Calculated properties

single lead adatom on the hydrogen-terminated (111) surface of silicon (one hydrogen atom per top-layer atom) | transition-state theory on rev-vdW-DF2 with r²SCAN+rVV10's prefactor (remark: the same calculation in r2SCAN+rVV10 missed its lab check on barriers; it has partly or wholly broken a bond of the surface; assumes that the spin changes freely along the path) | k_hop per path along the easiest direction (T = 25 °C): 7.7 s⁻¹ | k_hop per path along the easiest direction (T = 100 °C): 1800 s⁻¹ | k_hop per path along the easiest direction (T = 250 °C): 860000 s⁻¹ | k_hop per path along the easiest direction (T = 400 °C): 2.7e+07 s⁻¹
monoclinic HfO2 [P21/c], In on Hf's site next to Zr on Hf's site, charge -1, atom: Zr with 7 O at 2.01 to 2.28 Å, part of the defect | DFT (r2SCAN) | ground-state q_Bader(Zr): 2.65 e
unterminated a-Al2O3 slab, etch step *AlF + HF(g) → *AlF-F + H (on 1 O) (HF splitting its H-F bond; once the site has reacted with 1 HF), at a site with one Al that starts bonded to F at 1.66, O at 1.71, O at 1.79 and O at 1.83 Å, 1.11 nm² cell | r²SCAN+rVV10 (remark: not checked against measurements; one patch of a glass that a learned potential made) | adsorption energy E_ads before reaction (negative = exothermic): -1.01 eV | energy of reaction (infinitely separated reactants to product): -1.21 eV
single Sn atom adsorbed on Ag(100) | transition-state theory on r²SCAN+rVV10 (remark: this method missed its lab check on barriers) | k_hop per path along the easiest direction (T = 25 °C): 100 s⁻¹ | k_hop per path along the easiest direction (T = 100 °C): 12000 s⁻¹ | k_hop per path along the easiest direction (T = 250 °C): 2.9e+06 s⁻¹ | k_hop per path along the easiest direction (T = 400 °C): 6e+07 s⁻¹
CH3 adsorbed on Rh(211) precovered with 1.7 (Cp) per nm², 1.78 nm² cell | RPBE//rev-vdW-DF2 (remark: the same calculation in rev-vdW-DF2 missed its lab check on clean surfaces; the search may have missed a lower arrangement of the layer) | adsorption energy ΔE_ads (exothermic negative): -1.81 eV
amorphous SiO2 slab bearing 4.1 OH per square nanometer of surface, band of the O-H stretch of weakly hydrogen-bonded OH bonded to Si (one mode per cell) at the reacting site after the step O-H* + O-Ru(EtCp)* → (O)2Ru* + EtCpH (earlier: Ru(EtCp)(dmpd) binds at O-H and loses dmpd as Hdmpd; dmpd = 2,4-dimethylpentadienyl), supercell cross-section 1.5 nm² | r²SCAN+rVV10 (remark: such values missed their lab check in r2SCAN+rVV10; one small patch, and a learned potential made the glass; the product may have lower forms; rough for a hydrogen-bonded group) | Morse estimate of the anharmonic vibrational wave number: 3601 cm⁻¹
one excess Fe atom in organosilicate low-k dielectric (SiCOH) with 1/4 of bridges as CH2, charge state 0, averaged over cells | r²SCAN+rVV10 on r²SCAN geometries (remark: not checked against measurements; the glass is a bond-switching model; charge or spin leaves the guest in some cells; a lower path may be missing) | energy barrier to migrate 10 Å from the most stable site: 2.20 eV
Cl-doped ZnTe (F-43m, 2.8×10²⁰ cm⁻³, 1.56% of Te sites substituted), periodic impurity array (q = 0), undoped r2SCAN+rVV10 latt. params., w/o SOC | LAK on r²SCAN geometries (remark: not checked against measurements) | dopant-induced VB edge shift (host-core reference): -0.031 eV | spectral weight retained by the valence band edge: 97 % | percentage contribution of chlorine to the valence band maximum (VBM): 0.2 %
the aqueous cleavage of the Zr-N bond of ZrF3-NH2 (a cluster model of the oxidised surface of a nitride of Zr) by OH⁻, 3 further explicit waters, etchant at 1 mol/L, hydrolysis | ωB97M-V/SMD//B3LYP-D4 (remark: this method missed its lab check; the change with temperature is unreliable; the metal has fewer neighbors than in many solids, so may react far more easily than its film; the metal may hold too few waters; ωB97M-V's barriers on metals are below measured ones) | free energy of activation ΔG_act (80 °C, max. rise from reactants or any prior minimum): 48.6 kJ mol⁻¹ | log10 k (Eyring, per bond, k in s⁻¹, 80 °C, 1 M etchant): 5.7
amorphous InGaZnO4, O atom (of those within 4 Å) whose 1s level changes most at interstitial H (charge -1) | LAK on r²SCAN geometries (remark: such values missed their lab check; a learned potential made the glass; some sites aren't minima in HSE06; some sites include a lasting rearrangement of the glass; most sites probably have a lower form) | mean absolute nuclear quadrupole coupling constant C_Q of oxygen-17 across 66 sites: 3.40 MHz | lower end of the range of ¹⁷O C_Q magnitudes across 66 sites: 0.98 MHz | greatest magnitude of C_Q = e²qQ/h for ¹⁷O among 66 sites: 5.68 MHz | ¹⁷O C_Q magnitude std. dev. (1σ, 66 sites): 1.26 MHz | mean magnitude of the ¹⁷O quadrupolar coupling constant C_Q over the 4 sites coordinated by 2 Ga and 1 Zn: 4.84 MHz
beta-gallium sesquioxide [C2/m], Ag incorporated on the Ga sublattice, charge 0, spin 1, on the Ga site with 6 O at a mean 2.00 Å, about Cs symmetry, nucleus: O with 2 Ga at 1.83 to 1.93 Å and 1 Ag at 2.11 Å, 2.11 Å from the atom with the most spin, mean of 2 alike | hybrid DFT (HSE06) | smallest-magnitude principal value of the ¹⁷O hyperfine tensor: -14.7 MHz | ¹⁷O HFC principal value Aii (second largest in magnitude): -14.9 MHz | largest-magnitude principal value of the ¹⁷O hyperfine tensor: -73.7 MHz | core-polarization contribution to the ¹⁷O isotropic hyperfine coupling constant: 16.3 MHz
Ga substituting for Ta in amorphous Ir45Ta55, avg. over sites | RPBE on r²SCAN geometries (remark: not checked against measurements; a learned potential made the glass; only 2 sites gave a value; sites were chosen for an easy hop of the host's atom) | binding energy to a neighboring Ta vacancy (positive = attractive): -0.21 eV
gallium monophosphide (GaP), vacancy on the Ga sublattice, M_tot = 1 μ_B at q = -2, M_tot = 0 μ_B at q = -3 | HISS | ΔQ in the one-dimensional configuration coordinate diagram (-2/-3): 2.88 amu^½ Å | peak atomic displacement for the -2/-3 charge-state pair: 0.27 angstrom
Mo5Si3 deposition via 5 Mo(CO)6(g) + 9 SiH2Cl2(g) → Mo5Si3(s) + 6 SiHCl3(g) + 30 CO(g) + 6 H2(g) | r²SCAN+rVV10//rev-vdW-DF2 (remark: this method missed its lab check, putting depositions too far uphill) | electronic energy change of the reaction, ΔE: 22.22 eV | Gibbs reaction energy at 200 °C, all gases at 1 bar each: 2.21 eV | Gibbs reaction energy at 300 °C, all gases at 1 bar each: -1.57 eV | Gibbs reaction energy at 400 °C, all gases at 1 bar each: -5.30 eV
theta-tantalum(III) nitride [P-6m2], Ni incorporated on the Ta sublattice | DFT (PBEsol) (remark: not checked against measurements) | P_min, lowest principal value of the elastic dipole tensor Pij (P > 0 for expansion): -11.9 eV | intermediate eigenvalue of the elastic dipole tensor (positive for lattice expansion): -3.0 eV | largest principal value of the elastic dipole tensor (positive for lattice expansion): -3.0 eV
aqueous cleavage of the Si-Si bond of Si(OH)3-SiH2PH2 (a cluster model of phosphorus-doped silicon) by water, 3 additional explicit water molecules, pure water, associative mechanism | PBE0-D3(BJ)/SMD//B3LYP-D4 (remark: this method missed its lab check) | G(reactant complex) − G(separated reactants) at 25 °C: 7.4 kJ mol⁻¹ | free-energy difference at 25 °C (first intermediate, an adduct, minus separated reactants): 56.1 kJ mol⁻¹ | G(TS2) − G(separated reactants) for Si–Si cleavage with H transfer at 25 °C: 91.8 kJ mol⁻¹ | ΔG(IM2) relative to isolated reactants (bond cleaved, new group on central atom, T = 25 °C): 61.7 kJ mol⁻¹ | Gibbs free energy of the product complex relative to the separated reactants at 25 °C: -80.6 kJ mol⁻¹
Al3Ni2 [P-3m1], interstitial Br, lowest-energy site, Br referenced to HBr with H2 as by-product | PBEsol on rescaled r²SCAN geometries (remark: not checked against measurements; the lowest interstitial has a host atom off its site, which may take a high barrier to reach) | energy of solution ΔE_sol (ZPE not included): 3.38 eV | heat of solution with the ZPE correction calculated in r2SCAN: 3.38 eV
gaseous HCN, name: hydrogen cyanide | G0W0@ωB97X-D3(BJ)//ωB97X-D3(BJ) | BE of occupied level 1 (levels counted from the highest, degeneracies grouped): 13.7 eV | BE of occupied level 2 (levels counted from the highest, degeneracies grouped): 14.2 eV
amorphous InZnO_x (In/Zn = 5/1), O atom (bonded to 4 In; 3.22 Å from the defect) at interstitial H (charge +1; as a hydroxyl; nearest metals Zn at 2.3 Å, In at 2.4 Å, In at 2.4 Å, In at 2.6 Å and In at 3.7 Å) | DFT (r2SCAN) (remark: not checked against measurements; a learned potential made the glass; without the cell's charged background, about 0.2 eV higher per unit of positive charge; with the core hole its sign may differ) | initial-state chemical shift of the O 1s binding energy from its mean in the defect-free film: 0.63 eV | defect-induced initial-state shift in the O 1s binding energy of the same atom: 0.10 eV
Mo(110) (clean surface), ordered monolayer of the alcohol C8H18O (R-OH → RO* + ½ H2, R = octyl), packing density 3.58 molecules/nm², 1 per supercell | optB88-vdW on rev-vdW-DF2 geometries (remark: not checked against measurements) | monolayer formation energy per molecule from the uncoated substrate and the vapor (negative values favorable): -2.62 eV
amorphous In-Ga-Zn oxide (In:Ga:Zn = 3:1:1), In atom (bonded to 5 O; 3.76 Å from the defect) at an O vacancy holding one H (charge +1; as H on metal; the missing O was bonded to 2 In, 1 Ga and 1 Zn; nearest metals Ga at 1.7 Å, In at 2.2 Å, In at 2.3 Å, Zn at 2.7 Å and Ga at 3.2 Å) | HSE06 on r²SCAN geometries (remark: such values missed their lab check, which had only other elements; a learned potential made the glass; includes a lasting rearrangement of the glass) | ¹¹⁵In C_Q: 325 MHz
bare (111)-oriented Ir, band of the bend of CH bonded to two C and Ru (mixed with the C-C stretch of CH bonded to two C and Ru; twist of CH2 bonded to two C; the 2nd highest in wavenumber of 5 such; 4 modes per cell) at the reacting site after the step Ru(EtCp)2 → C14H17Ru* + H* (Ru(EtCp)2 dissociates at a C-H bond of an ethyl's CH3), supercell cross-section 1.0 nm² | DFT (PBEsol) (remark: such values missed their lab check in r2SCAN+rVV10; the product may have lower forms) | intensity-weighted average harmonic wavenumber: 1213 cm⁻¹
reaction SiH3N(CH3)2* → N(CH3)2* + SiH3* on Si-terminated tetragonal WSi2(112) precovered with 4.0 N(CH3)2 per nm², cell cross-section 1.24 nm^2 | harmonic transition-state theory on RPBE//rev-vdW-DF2 (remark: only an estimate, as no saddle converged; may be too fast, as any rise to the separated fragments isn't counted; the reactant is unbound in this method, so this means little) | log10 of the forward rate coefficient in s⁻¹ at 200 °C: -24.6 | log10 of the forward rate coefficient in s⁻¹ at 300 °C: -18.5 | log10 of the forward rate coefficient in s⁻¹ at 400 °C: -14.3
amorphous GaZnO_x (Ga/Zn = 1/2), O atom (bonded to 4 Zn; 3.68 Å from the defect) at an O vacancy (charge +2; the missing O was bonded to 1 Ga and 3 Zn; nearest metals Ga at 1.8 Å, Zn at 2.2 Å, Zn at 2.3 Å, Zn at 2.3 Å and Zn at 3.1 Å) | DFT (r2SCAN) (remark: such values missed their lab check; a learned potential made the glass) | ¹⁷O quadrupolar coupling constant C_Q: -2.30 MHz | electric field gradient asymmetry parameter: 0.81
wurtzite BeO [P63mc], Cd on Be's site | DD-RSH-CAM | max. stable charge state q: 2 e | minimum stable charge state: -2 e
a-WO3, reaction W-O + NH3 → W-NH2 + H-O of one molecule with one W-O bond, at the transition state, at one 1.83 Å W–O bond picked for a low product, with the attacked W bonded to 6 O, and the leaving O to 2 W at 112° to the bond | r²SCAN+rVV10 (remark: a learned potential made the glass; other bonds change too; its cells are open ones, with large voids; the attacked bond doesn't fully break) | partial-Hessian imaginary frequency (remaining host atoms fixed): 1037 cm⁻¹ | W···O separation of the attacked centre and the leaving atom: 2.02 angstrom | internuclear distance r between the attacked tungsten and the nitrogen of the attacking molecule: 2.08 angstrom | d(N_molecule–H_transferred): 1.45 angstrom | internuclear distance r from the migrating H to the leaving-group O: 1.11 angstrom
bond scission SiH3Cl* → SiH2Cl* + H* on Ru/Si-terminated CsCl-structure RuSi(110) bearing 3.1 coadsorbed PF3 per nm², cell cross-section 0.97 nm^2 | harmonic transition-state theory on r²SCAN+rVV10//rev-vdW-DF2 (remark: the same calculation in rev-vdW-DF2 missed its lab check on clean surfaces' barriers) | log10 of the backward rate constant in site⁻¹ s⁻¹ at 300 °C and unit coverages: 9.2 | base-10 logarithm of the reaction probability per incident gas molecule at 300 °C, if not blocked by the layer: 0.0
OSG network (SiCOH) of composition Si32C16O48H32 whose bridging units are 25% CH2, reaction Si-O + H2S → Si-SH + H-O of one molecule with one Si-O bond, one representative site, d(Si–O) = 1.62 Å, ∠Si–O–Si = 136°, attacked Si bound to 4 O, leaving O to 2 Si | r²SCAN on r²SCAN+rVV10 geometries (remark: the same calculation in r2SCAN+rVV10 missed its lab check on reaction energies; the glass is a bond-switching model) | ΔE_rxn (vs. free molecule + empty glass, negative = favourable): 1.69 eV
monoclinic ZrO2 [P21/c], Mo on Zr's site, charge +1, spin 1/2, about C1 symmetry, nucleus: Mo with 7 O at 1.88 to 2.31 Å, part of the defect and with the most spin | DD-PBE0 on HSE06 geometries (remark: transition-metal guests' couplings missed their lab check; the orbital term is left out, and may be large) | ⁹⁵Mo Fermi contact coupling: 85.4 MHz | molybdenum-95 axial hyperfine coupling b (A∥ = a + 2b): -34.7 MHz
gaseous SiMe2(OH), name: hydroxodimethylsilicon | G0W0@ωB97X-D3(BJ)//ωB97X-D3(BJ) (remark: not checked against measurements) | BE of occupied level 13 (levels counted from the highest, degeneracies grouped): 22.3 eV | BE of occupied level 14 (levels counted from the highest, degeneracies grouped): 22.9 eV | BE of occupied level 15 (levels counted from the highest, degeneracies grouped): 31.1 eV
amorphous InGaZnO_x (In/Ga/Zn molar ratio 1/2/1), O atom (bonded to 2 Ga and 1 Zn at 1.85 to 1.96 Å), pristine, quenched model 8 | LAK on r²SCAN geometries (remark: such values missed their lab check; a learned potential made the glass) | ¹⁷O quadrupolar coupling constant C_Q: 5.20 MHz
(100)-oriented orthorhombic Hf0.5Zr0.5O2 on amorphous SiO2, Hf atom (bonded to 6 O at 2.08 to 2.19 Å; 2.2 Å from the defect's centre; 3.5 Å into the orthorhombic Hf0.5Zr0.5O2 from the interface) at an O vacancy (charge +1; spin moment 1 μB; 4.5 Å into the orthorhombic Hf0.5Zr0.5O2 from the interface) in a stack | PBEsol ΔSCF on HSE06 geometries (remark: atoms' shifts narrowly missed their lab check; one small model of the interface; the alloy is an ordered stand-in; the frozen core made Hf's shifts 21% too large in test molecules) | Hf 4f core-level shift in the initial-state approximation, with respect to the same atom in the absence of the defect: 0.25 eV